Simulation summary

With DD-PBE0 on HSE06 geometries, we obtain for a nearest-neighbor P(N)–Mn(Ga) pair in wurtzite GaN in P6₃mc (charge 0, spin 2, about C3v symmetry, nucleus: Ga with 4 N at 1.93 to 1.98 Å, 2.86 Å from the atom with the most spin, mean of 3 alike) (remark: the sign means little, as η is near 1) a ⁶⁹Ga quadrupole coupling constant of 8.21 MHz.

Calculations on Ti on Ga's site next to Zn on Ga's site in beta-Ga2O3 in C2/m (charge +1, spin 1/2, on the Ga site with 4 O at a mean 1.84 Å and the Ga site with 6 O at a mean 2.00 Å, about C1 symmetry, nucleus: Ga with 4 O at 1.83 to 1.87 Å, 3.29 Å from the atom with the most spin) with r2SCAN on HSE06 geometries yield a ⁶⁹Ga quadrupole coupling constant of 19.0 MHz and a spin density integrated over the atom's Voronoi cell of -0.002 electrons.